DFT results

Ru (Fm-3m), uniaxial tension along [100] superimposed on a constant hydrostatic tensile stress of 2 GPa, other stress components relaxed, stress and strain relative to the hydrostatic state by r²SCAN -> length of the most stretched Ru–Ru bond at 0% tensile strain 2.682 Å, length of the most stretched Ru–Ru bond at 1% tensile strain 2.691 Å, length of the most stretched Ru–Ru bond at 2.5% tensile strain 2.705 Å, length of the most stretched Ru–Ru bond at 5% tensile strain 2.731 Å
RuSi (Pm-3m), under a constant hydrostatic pressure of 4 GPa, in tension along [100], other stresses relaxed, stress and strain counted from the hydrostatic state by r²SCAN (remark: past the first instability in r2SCAN) -> length of the most stretched Ru–Ru bond at 8.8% tensile strain 3.153 Å, length of the most stretched Ru–Ru bond at 10% tensile strain 3.190 Å, length of the most stretched Ru–Ru bond at 10.9% tensile strain 3.215 Å, length of the most stretched Ru–Ru bond at 12.5% tensile strain 3.262 Å, length of the most stretched Ru–Ru bond at 15% tensile strain 3.335 Å